DFT results

Li1 Nd1 Se1 Te5 in P21/m / vdW-DF3-opt2 / E_f -0.73 eV atom⁻¹
Be1 In2 Te4 in I-4 / r2SCAN / net magnetization 0.00 μB per atom
Ba1 In1 Nb2 O6 in Fm-3m, wavelength: 633, thickness: 10 / r2SCAN / polarization-dependent reflectance difference (633 nm) 0 points
NiCr2O7 in P21/c / r2SCAN+U / bulk elastic modulus 24 GPa
ordered Zr0.25Ti0.75(211) in Pmmn / r2SCAN / vacuum work function 3.85 eV
BeAlAsTe in R3m, bands: hse06, direction: fastest, kelvin: 300, field: 100, length: 50 / ensemble Monte Carlo (on r2SCAN's valleys corrected by HSE06) / electron peak velocity v_peak 1.23 10⁷ cm/s / E-field to attain 90% of max. electron velocity 76 kV/cm / drop in electron drift velocity from its peak to its value at twice the peak field 11 % / v_drift (electrons, F = 100 kV/cm) 1.20 10⁷ cm/s / electron ⟨E⟩ at 100 kV/cm 0.136 eV / electron ⟨v⟩ over the first 50 nm travelled at F = 100 kV/cm 1.21 10⁷ cm/s
Be7 Sn1 Te8(11-22) in P3m1 / PBEsol (remark: may be polar) / γ_surf 0.51 J m⁻²
wurtzite BeTe in P63mc, temperature: 300 / Boltzmann equation in the hybrid HSE06 / average lattice thermal conductivity at room temperature from the Boltzmann transport equation (HSE06) 67.93 W/m-K / HSE06-BTE phonon thermal conductivity at room temperature, minimised over all directions 65.16 W/m-K / anisotropy factor κ_lat(max)/κ_lat(min) at room temperature from the BTE with the HSE06 hybrid functional 1.06 / HSE06-BTE average phonon linewidth normalized by frequency at room temperature 0.19 % / coherence fraction κC/κL at room temperature (HSE06, BTE) 0.03 %
H4 Na2 Pd1 in I4/mmm / HSE06 / theoretical Eg^dir 3.45 eV
Au1 Pd2 Ra2 in Cmmm / r2SCAN / calculated density 9.79 g cm⁻³ / decomposition energy (negative if stable) 27 meV/atom / E_coh 3.47 eV atom⁻¹ / density of states at the Fermi level 0.40 per eV per atom
O2 Pd1 in Pbcn / r2SCAN+rVV10 / calculated density 7.12 g cm⁻³ / decomposition energy (negative if stable) 25 meV/atom / E_coh 3.86 eV atom⁻¹; vs experimental value: O2 Pd1 (rutile, P42/mnm): density 7.44 g/cm³ (powder, pycnometric)
MgVO2 in R-3m, temperature: 300 / r2SCAN+U (remark: without scattering by spins) / lattice thermal conductivity along the most conductive direction at room temperature (BTE, r2SCAN+U) 40.45 W/m-K / average κL at room temperature without isotope scattering (r2SCAN+U, phonon BTE) 39.12 W/m-K / κL along a at room temperature (BTE, r2SCAN+U) 40.45 W/m-K / b-axis κL at room temperature from the phonon BTE with r2SCAN+U 40.45 W/m-K / phonon thermal conductivity in the c direction at room temperature from the BTE with r2SCAN+U force constants 30.71 W/m-K
KNaRuOsO6 in R-3 / r2SCAN+rVV10 / net magnetization 0.00 μB per atom
Ge4 O4 Se5 Si1 Te1 in P-4 / r2SCAN with the gap of HSE06, with independent particles / extinction coefficient k of the film at 193 nm 1.17 / index of refraction of the film at 193 nm 2.25
Mo1 Si4 Ti1 in F222, spin-orbit: if heavy / phonons alone in r2SCAN, at 300 K / phonon contribution to the electrical resistivity at room temperature 25.45 uOhm cm / r2SCAN electron mean free path at room temperature, including any spin-orbit correction 10.0 nm
Ag6 Ca1 in I4/mmm / r2SCAN / ρph(300 K) along the best-conducting direction (r2SCAN) 5.87 uOhm cm / r2SCAN electrical resistivity anisotropy ratio (max/min) 1.37 / ρph(77 K) from Ziman's formula with r2SCAN 1.32 uOhm cm / r2SCAN phonon-limited TCR at room temperature 0.345 % per K / Drude relaxation time at room temperature (r2SCAN) 19.0 fs / unscreened plasma frequency ωp from the r²SCAN functional 6.32 eV